Relaxed structures from a DFT study of the reaction SiH4 → SiH3* + H* (dissociative adsorption) on bare Ti(0001)

They can include metastable forms and reference structures, such as a clean host or a free molecule. Learned potentials proposed many of the starting structures, and made any amorphous part.

A slab (H4SiTi64, net moment 4.8 μB), relaxed in r2SCAN+rVV10 with the first 32 atoms held:
69
Lattice="11.7103 0 0 -5.8552 10.1414 0 0 0 25" pbc="T T F"
Ti 0 1.69 6
Ti 2.928 1.69 6
Ti 5.855 1.69 6
Ti 8.783 1.69 6
Ti -1.464 4.226 6
Ti 1.464 4.226 6
Ti 4.391 4.226 6
Ti 7.319 4.226 6
Ti -2.928 6.761 6
Ti 0 6.761 6
Ti 2.928 6.761 6
Ti 5.855 6.761 6
Ti -4.391 9.296 6
Ti -1.464 9.296 6
Ti 1.464 9.296 6
Ti 4.391 9.296 6
Ti 1.464 0.845 8.313
Ti 4.391 0.845 8.313
Ti 7.319 0.845 8.313
Ti 10.246 0.845 8.313
Ti 0 3.38 8.313
Ti 2.928 3.38 8.313
Ti 5.855 3.38 8.313
Ti 8.783 3.38 8.313
Ti -1.464 5.916 8.313
Ti 1.464 5.916 8.313
Ti 4.391 5.916 8.313
Ti 7.319 5.916 8.313
Ti -2.928 8.451 8.313
Ti 0 8.451 8.313
Ti 2.928 8.451 8.313
Ti 5.855 8.451 8.313
Ti 8.77 1.66 10.692
Ti -1.339 4.292 10.698
Ti 7.241 4.298 10.722
Ti 2.979 6.755 10.749
Ti 1.446 9.209 10.736
Ti 2.904 1.642 10.789
Ti -0.101 1.704 10.81
Ti 5.764 1.683 10.762
Ti 1.511 4.159 10.766
Ti 4.407 4.21 10.804
Ti -2.914 6.69 10.786
Ti -0.004 6.776 10.758
Ti 5.868 6.823 10.775
Ti -4.424 9.295 10.751
Ti -1.44 9.305 10.782
Ti 4.357 9.364 10.813
H 7.332 2.541 11.821
Ti 8.901 3.524 12.758
Ti 7.259 0.707 12.906
Ti 1.495 5.884 12.898
Ti -2.97 8.45 12.917
Ti 1.395 0.853 12.953
Ti 3.009 3.324 13.013
Ti 0.038 3.405 12.999
Ti -1.43 5.94 12.995
Ti 4.441 5.889 12.967
Ti 7.291 5.924 12.991
Ti -0.03 8.435 13.009
Ti 2.912 8.403 12.965
Ti 5.807 8.5 12.985
Ti 4.385 0.829 13.052
Ti 10.095 0.941 13.11
Ti 5.963 3.292 13.106
H 0.004 10.09 14.035
H 4.426 2.506 14.086
Si 8.25 2.19 14.716
H 8.13 2.211 16.206

A slab (H4SiTi64, net moment 4.1 μB), relaxed in r2SCAN+rVV10 with the first 32 atoms held:
69
Lattice="11.7103 0 0 -5.8552 10.1414 0 0 0 25" pbc="T T F"
Ti 0 1.69 6
Ti 2.928 1.69 6
Ti 5.855 1.69 6
Ti 8.783 1.69 6
Ti -1.464 4.226 6
Ti 1.464 4.226 6
Ti 4.391 4.226 6
Ti 7.319 4.226 6
Ti -2.928 6.761 6
Ti 0 6.761 6
Ti 2.928 6.761 6
Ti 5.855 6.761 6
Ti -4.391 9.296 6
Ti -1.464 9.296 6
Ti 1.464 9.296 6
Ti 4.391 9.296 6
Ti 1.464 0.845 8.313
Ti 4.391 0.845 8.313
Ti 7.319 0.845 8.313
Ti 10.246 0.845 8.313
Ti 0 3.381 8.313
Ti 2.928 3.381 8.313
Ti 5.855 3.381 8.313
Ti 8.783 3.381 8.313
Ti -1.464 5.916 8.313
Ti 1.464 5.916 8.313
Ti 4.391 5.916 8.313
Ti 7.319 5.916 8.313
Ti -2.928 8.451 8.313
Ti 0 8.451 8.313
Ti 2.928 8.451 8.313
Ti 5.855 8.451 8.313
Ti -1.46 4.24 10.737
Ti 7.296 4.247 10.746
Ti 2.923 6.664 10.701
Ti 4.495 9.338 10.681
Ti 1.368 9.356 10.697
Ti 8.782 1.563 10.809
Ti -0.062 1.709 10.767
Ti 2.923 1.714 10.757
Ti 5.937 1.705 10.789
Ti 1.444 4.222 10.792
Ti 4.415 4.197 10.782
Ti -2.928 6.772 10.766
Ti 0.048 6.792 10.776
Ti 5.812 6.789 10.765
Ti -4.377 9.264 10.792
Ti -1.486 9.26 10.777
Ti 2.931 8.534 12.703
Ti 1.449 0.855 12.929
Ti 4.404 0.855 12.917
Ti 8.752 3.33 12.909
Ti -1.446 5.925 12.937
Ti 7.301 5.941 12.94
Ti -0.031 3.373 12.966
Ti 2.929 3.406 12.977
Ti 5.89 3.368 13.002
Ti 1.476 5.945 12.991
Ti 4.38 5.926 12.963
Ti -2.924 8.437 13.003
Ti 5.791 8.45 13.013
Ti 0.062 8.478 13.004
Ti 10.277 0.764 13.13
Ti 7.309 0.817 13.23
H 7.333 2.61 14.051
Si 2.997 9.741 14.933
H 7.608 0.607 15.114
H 10.008 0.715 15.052
H 3.037 9.223 16.326

A slab (H4SiTi64, net moment 4.3 μB), relaxed in r2SCAN+rVV10 with the first 32 atoms held:
69
Lattice="11.7103 0 0 -5.8552 10.1414 0 0 0 25" pbc="T T F"
Ti 0 1.69 6
Ti 2.928 1.69 6
Ti 5.855 1.69 6
Ti 8.783 1.69 6
Ti -1.464 4.226 6
Ti 1.464 4.226 6
Ti 4.391 4.226 6
Ti 7.319 4.226 6
Ti -2.928 6.761 6
Ti 0 6.761 6
Ti 2.928 6.761 6
Ti 5.855 6.761 6
Ti -4.391 9.296 6
Ti -1.464 9.296 6
Ti 1.464 9.296 6
Ti 4.391 9.296 6
Ti 1.464 0.845 8.313
Ti 4.391 0.845 8.313
Ti 7.319 0.845 8.313
Ti 10.246 0.845 8.313
Ti 0 3.38 8.313
Ti 2.928 3.38 8.313
Ti 5.855 3.38 8.313
Ti 8.783 3.38 8.313
Ti -1.464 5.916 8.313
Ti 1.464 5.916 8.313
Ti 4.391 5.916 8.313
Ti 7.319 5.916 8.313
Ti -2.928 8.451 8.313
Ti 0 8.451 8.313
Ti 2.928 8.451 8.313
Ti 5.855 8.451 8.313
Ti 4.26 4.316 10.644
Ti 7.451 4.317 10.643
Ti 5.855 1.538 10.668
Ti 0.001 6.731 10.739
Ti -4.394 9.269 10.749
Ti 4.395 9.27 10.749
Ti -0.001 1.695 10.756
Ti 3.051 1.743 10.806
Ti 8.659 1.743 10.807
Ti -1.453 4.159 10.791
Ti 1.453 4.158 10.792
Ti 5.855 6.697 10.765
Ti -2.92 6.804 10.783
Ti 2.921 6.804 10.784
Ti -1.527 9.344 10.784
Ti 1.526 9.345 10.784
Ti 5.856 3.368 12.53
Ti 1.519 0.848 12.91
Ti 10.189 0.848 12.912
Ti -1.479 5.875 12.943
Ti 1.48 5.875 12.943
Ti 0 8.449 12.888
Ti 5.854 8.425 12.941
Ti 0 3.353 13.006
Ti 3.033 3.377 13.04
Ti 8.678 3.379 13.039
Ti 4.41 5.892 12.987
Ti 7.301 5.894 12.986
Ti -2.929 8.464 12.99
Ti 2.929 8.465 12.99
Ti 4.453 0.888 13.252
Ti 7.256 0.891 13.257
H -0.001 9.943 14.022
Si 5.85 2.469 14.834
H 4.597 1.424 15.08
H 7.1 1.422 15.085
H 5.849 2.989 16.227
